{"compound": "ordered Mg0.5Zn0.5Se", "space_group": "R3m, no. 160", "method": "DFT-HSE06", "heat of formation [eV/atom]": -1.13}
{"compound": "Pd3Ge2 (100)", "space_group": "Cmcm, no. 63", "method": "RPBE", "electron work function [eV]": 4.45}
{"compound": "Ag8Cd15PdAl8O32", "space_group": "C2, no. 5", "method": "DFT-r2SCAN", "modulus of rigidity [GPa]": 21, "E [GPa]": 58}
{"compound": "K2SnSe2", "space_group": "P21/c", "system": "Bi on Se's site", "method": "r2SCAN+rVV10, against HSE06's band edges", "donor level below the CBM [eV]": 1.09, "acceptor level above the VBM [eV]": 1.03, "deepest defect level measured from the nearest band edge [eV]": 0.67}
{"compound": "ZrSn2 (131)", "space_group": "Fddd, no. 70", "method": "DFT-r2SCAN", "electron work function [eV]": 4.16}
{"compound": "BaGe(AsO4)2", "space_group": "C2/m, no. 12", "system": "face: (0 0 1)", "method": "DFT-r2SCAN", "minimum surface energy among terminations of the (001) plane [J m⁻²]": 0.79}
{"compound": "Zr4Co2Cd2In3", "space_group": "Pbam", "method": "DFT-r2SCAN", "heat of formation [eV/atom]": -0.27}
{"compound": "FeGaAl (001)", "space_group": "P4/nmm, no. 129", "method": "DFT-r2SCAN", "electron work function [eV]": 3.78}
{"compound": "Cd3(BO3)(PO4)", "space_group": "Pna21", "method": "DFT-r2SCAN", "calculated Eg [eV]": 2.77}
{"compound": "InGaSe3", "space_group": "P61, no. 169", "method": "DFT-HSE06", "calculated min. direct gap [eV]": 2.30, "calculated band gap including spin-orbit coupling [eV]": 2.20, "volumetric mass density [g/cc]": 5.07, "formation energy ΔEcp relative to the most competing phases [meV atom⁻¹]": -10}
{"compound": "GeSi7O16", "space_group": "Immm", "method": "derived from HSE06, and from the study of self-trapping (r2SCAN, with the carrier's self-interaction removed), with any spin-orbit correction", "calculated bandgap with any SOC correction, minus the depth of the electron polaron level [eV]": 4.08}
{"compound": "Ce5Zr3O16 (221)", "space_group": "C222, no. 21", "method": "r2SCAN+rVV10", "specific surface energy [J m⁻²]": 1.18}